DFT results

With PBEsol, we obtain for the cadmium mercury zinc telluride CdHgZn$_6$Te$_8$ in Cm (+1.5% strain applied along the [010] axis) a hole effective mass (harmonic mean over directions) of 0.193 mₑ, an E$_{strain}$ of 1.031 meV/atom and an axial stress under uniaxial loading (tensile positive) of 0.792 GPa. With PBEsol+D3(BJ), we obtain for Cd$_4$S$_2$SeTe in P$\bar{4}$m2 a hole effective mass (harmonic mean over directions) of 0.153 mₑ. Calculations on C49 zirconium disilicide with PBEsol yield a θ$_D$ from elastic constants of 588.6 K. When it is measured, the Debye temperature is 678 K. Calculations on AuRbTeSe$_2$ in C2/c with PBEsol yield an aggregate shear-wave velocity V$_S$ of 1.167 km/s and a θ$_D$ from elastic constants of 124.8 K. With HSE06+D3(BJ), we obtain for strontium scandate (SrSc$_2$O$_4$) in C2/m a theoretical band-gap energy of 4.78 eV. With PBEsol, we obtain for the V-Pt-Co compound V$_4$Pt$_3$Co in P4/mmm (lattice fixed to that of V$_4$Ru$_3$Co) a net spin moment of 0.07 μ_B/atom. Calculations on C$_6$H$_5$BrN$_2$ in P$\bar{1}$ (4 GPa) with GLLB-SC yield a theoretical direct band gap of 3.534 eV. With SCAN+rVV10, we obtain for Cr$_3$Ta$_2$C$_2$N$_3$ in P3m1 a mean density of states in a window of roughly ±0.2 eV centred on E$_F$ of 0.235 states/eV per atom. Calculations on the Mo-Ru compound Mo$_2$Ru$_5$ in R$\bar{3}$m with HSE06 yield a formation enthalpy of 0.20 eV/atom. With LDA, we obtain for the yttrium copper antimonide Y$_2$Cu$_4$Sb$_5$ in I4/mmm (remark: doubtful: it includes the strain energy of another functional's geometry) a formation enthalpy of -0.42 eV/atom. Calculations on the strontium lead telluride SrPbTe$_2$ in P4/mmm with optB88-vdW yield a formation enthalpy of -1.21 eV/atom. With r2SCAN, we obtain for the V-Re compound V$_2$Re$_7$ in P$\bar{3}$m1 ((0001) in-plane biaxial strain of -2.4%, no out-of-plane cell relaxation) an average distance from each atom to its closest neighbor of 2.575 Å, a shortest V–neighbor distance in the first coordination shell of 2.572 Å and a largest V–ligand distance in the first coordination shell of 2.664 Å.